Simulation summary

ωB97M-V//r2SCAN+rVV10 predicts that the ligand transfer F* + AlCl(CH3)2 → CH3* + AlFCl(CH3), which hands CH3 to a top Al atom (originally bonded to 5 F) on α-AlF3(11-20) (1.39 nm² cell) (remark: r2SCAN+rVV10 missed its lab check on barriers; a higher saddle may lie on the way; a lower path may exist) has an intrinsic barrier from the adsorbed state of 0.38 eV, a transition-state energy relative to the separated reactants of -1.90 eV and an energy barrier of the back reaction from the adsorbed products of 0.64 eV.
HSE06-D3(BJ)//r2SCAN+rVV10 with a ωB97M-V cluster correction predicts that the reaction SnH4(g) + H* → SnH3* + H2(g) (exchange with a surface group; the molecule's Sn atom gives one of its own H atoms to the leaving group, and takes the surface's) at a surface Si atom on hydrogen-covered (111) surface of silicon (1.15 nm² cell) (remark: not checked against measurements) has a barrier height ΔE‡ referenced to the adsorbed reactant state of 2.24 eV, a transition-state energy relative to the separated reactants of 2.02 eV, a back-reaction barrier from the surface-bound products of 2.54 eV and an overall barrier for reaction and desorption, taken as the largest uphill energy difference from any earlier to any later state of 2.24 eV.
rev-vdW-DF2//r2SCAN+rVV10 gives the reaction O-H* + O-TiCl3* → (O)2TiCl2* + HCl (later ligand exchange; following O-H* + TiCl4 → O-TiCl3* + HCl; the grafted Ti is bonded to one O and one OH of the surface) on amorphous InGaZnO4 with 6.9 OH per nm² (1.16 nm² cell) (remark: r2SCAN+rVV10 missed its lab check on barriers; one patch of a glass that a learned potential made) an activation energy E_a of 0.60 eV, a back-reaction barrier from the surface-bound products of 0.28 eV and an overall barrier for reaction and desorption, taken as the largest uphill energy difference from any earlier to any later state of 0.69 eV.
HSE06-D3(BJ)//r2SCAN+rVV10 with a ωB97M-V cluster correction gives the etch step (*O)3SiF + HCl(g) + NH3(g) → (*O)2SiClF + *OH + NH3(g) (HCl breaking the Si-O back bond, with NH3 as the proton's relay) on a-SiO2 with 4.1 surface OH sites per nm² (at the Si that starts bonded to F at 1.58, O at 1.60, O at 1.61 and O at 1.63 Å, whose 1.63 Å bond breaks, 1.45 nm² cell) (remark: r2SCAN+rVV10 missed its lab check on barriers; a higher saddle may lie on the way; a proton is already shared or passed in the adsorbed state; one patch of a glass that a learned potential made; one site of one small amorphous model; the reference surface relaxed to a lower form; the saddle covers only a later part of the step; the surface is metastable, as it has a lower form) a ΔE‡ relative to the adsorbed reactants of 1.52 eV.
rev-vdW-DF2//r2SCAN+rVV10 gives the etch step *Ru + *F → RuF(g) (the Ru is an adatom, and takes F from the terrace) on Ru(10-10) whose terrace holds 1.1 F atoms per nm² (0.92 nm² cell) (remark: not checked against measurements; its electronic state is in doubt; r2SCAN+rVV10's magnetism here may be an artefact; the saddle may be that of another motion) a barrier height of 0.18 eV and an energy barrier of the back reaction from the adsorbed products of 0.04 eV.
HSE06-D3(BJ)//r2SCAN+rVV10 predicts that the reaction NH* → N* + H* (decomposition of an adsorbed fragment; the group's H moves to a surface Ge atom that is bonded to its site) bridging neighbouring atoms of two dimers in one row (Ge and Ge) on clean Ge(001)-(2×1) apart from the reaction site (2.56 nm² cell) (remark: r2SCAN+rVV10 missed its lab check on barriers; the surface rearranged as it relaxed) has a forward activation energy of 2.60 eV and a reverse activation energy of 1.46 eV.
rev-vdW-DF2//r2SCAN+rVV10 predicts that the reaction GaMe3 → GaMe2* + Me* (dissociative adsorption) on bare Ta(110) (1.23 nm² cell) (remark: r2SCAN+rVV10 missed its lab check on barriers) has a forward reaction barrier from the adsorbed state of 0.09 eV, a transition-state energy relative to the separated reactants of -1.62 eV and a reverse activation energy of 1.05 eV.
r2SCAN+rVV10 predicts that the etch step HBr(g) → Br (on 3 Ni) + H (on 3 Ni) (HBr breaking its H-Br bond) on bare Ni(111) surface (0.83 nm² cell) (remark: not checked against measurements; no saddle was found) has an activation energy referenced to the starting configuration of the path of 0.00 eV.
r2SCAN+rVV10 predicts that the reaction Zn(C2H5)2(g) → ZnC2H5* + C2H5* (dissociative adsorption) at two atoms of one trimer (bare As and bare As) on clean InAs(111)B-2×2 (1.92 nm² cell) (remark: this method missed its lab check on barriers) has a forward reaction barrier from the adsorbed state of 0.76 eV, a transition-state energy relative to the separated reactants of 0.10 eV, a reverse activation energy of 1.38 eV and an overall activation energy, largest rise from any state to a later one of 0.76 eV.
r2SCAN+rVV10 gives the etch step (*AsH)(*Br)2GaBr → the surface without it + GaBr3(g) (GaBr3 leaving; once the site has reacted with 3 HBr) on pristine In0.5Ga0.5As(110) surface (1.46 nm² cell) (remark: not checked against measurements; no saddle was found; the alloy is an ordered stand-in) a barrier height of 1.71 eV.
rev-vdW-DF2//r2SCAN+rVV10 predicts that the reaction Te (adatom) + Si (top layer) → Te (top layer) + Si (adatom) (an adatom's exchange into the top layer) on clean Si0.75Ge0.25(001)-2×1, strained to the lattice of Si (−1.0%) (2.36 nm² cell) (remark: not checked against measurements; a bare dimer is flat rather than buckled in some state; one random arrangement of the alloy) has an energy barrier from a local minimum to a saddle point, largest along the path of 1.76 eV and an activation energy of the reverse step, largest rise from a minimum to a saddle of 1.01 eV.
RPBE//r2SCAN+rVV10 predicts that the ligand transfer O* + GeF4 → O-GeF3* + F*, which hands F to a top Mg atom (originally bonded to 5 O) on pristine MgO(100) surface (1.41 nm² cell) (remark: not checked against measurements; a lower path may exist; the saddle may be that of another motion) has an intrinsic barrier from the adsorbed state of 1.66 eV, a transition-state energy relative to the separated reactants of 0.53 eV and a reverse activation energy of 0.04 eV.